Calculated properties

crystal  symmetry  system  theory  strain energy per atom [meV per atom]  half-trace of the in-plane stress tensor (compression negative) [GPa]
AgIn3Sb2Te2  P-4m2  +3% biaxial strain in the (001) plane  GAM  8.234  1.137
cuprite (cuprous oxide)  -  (110) plane strained biaxially by +3%, remaining dimensions unchanged  DFT-PBEsol  17.52  6.999